[r2SCAN] TiPtSiGe (space group Pmn2₁), (100) surface, 7.2 Å thick film: computed band gap = 0.00 eV
[r2SCAN] ZrTiPd₂Si₄ (space group Pm): density of states within about 0.4 eV of the Fermi level = 0.401 states/eV per atom